RhPtGe (space group P-62m); r²SCAN; E_f: -0.39 eV atom⁻¹
Mn5Ga2O8 (space group I-4); r2SCAN+U; E_f: -1.95 eV atom⁻¹
Sc₂MnPt (space group #225); r²SCAN; E_f: -0.67 eV atom⁻¹
BaYFe2O5 (space group P4/mmm); PBE; E_f: -2.20 eV atom⁻¹